Simulation summary

crystal	space group	theory	result
CsTaTe3	P63/mmc	r2SCAN+rVV10	net transport spin polarization along the majority-spin direction 0.0 %; RMS Fermi velocity v_F,rms 1.90 10⁵ m/s; lowest Drude plasma frequency in any crystal direction 1.01 eV; electron mean free path–resistivity product λρ_0 103.9 10⁻¹⁶ Ω m²; best-axis ρλ product 78.7 10⁻¹⁶ Ω m²; resistivity times electron mean free path along the axis where the product is largest 123.8 10⁻¹⁶ Ω m²
Zr4RhCu	I422	PBEsol	ω_log 12.8 meV; λ_L (clean limit) 88 nm; ξ_0 (clean limit) 22 nm; spread of SC gap Δ(k) over the FS 25 %; λ × mean-squared phonon energy 202 meV²
Li2CoScO4	R-3m	r2SCAN+rVV10	magnetic moment 0.00 μ_B/atom
ScCo2Be3	P6/mmm	PBEsol	magnetic moment 0.00 μ_B/atom
ordered Ga0.5Al0.5Se	R3m	r2SCAN with spin-orbit coupling	valence-band-edge spin splitting calculated with r²SCAN 0.000 meV; r2SCAN Rashba coefficient α_R at the valence band maximum 0.01 eV Å; conduction-band-edge spin splitting calculated with r²SCAN 0.000 meV; Rashba parameter at the conduction band minimum (r2SCAN) 0.06 eV Å; proportion of conduction band edge spin polarization along one axis, r2SCAN meta-GGA 88 %
NaCa4(BO3)3	P1	r2SCAN	enthalpy of formation -2.99 eV/atom
NaNbO2	P63/mmc	r2SCAN	ρ 5.64 g/cm^3; E_hull (compound itself excluded from the hull) -88 meV per atom; E_coh 5.76 eV/atom
Cd2At2IO9(IO3)	P21	r2SCAN	electronic dielectric constant 4.58
CuVO3	Fmmm	r2SCAN+rVV10	enthalpy of formation -1.85 eV/atom
chalcopyrite ZnSiAs2	-	r2SCAN with spin-orbit coupling	spin-orbit split-off energy Δ_SO (r2SCAN) 0.284 eV; valence-band-edge spin splitting calculated with r²SCAN 5 meV; r2SCAN Rashba coefficient α_R at the valence band maximum 0.25 eV Å; fraction of the valence-band-edge spin texture along a single axis (r2SCAN) 50 %; overall single-axis fraction of the VBM spin texture (r2SCAN) 50 %
BaMg2V2O8	I41/acd	r2SCAN	magnetic moment 0.00 μ_B/atom
KBi2O2Cl3	Cmcm	r2SCAN	magnetic moment 0.00 μ_B/atom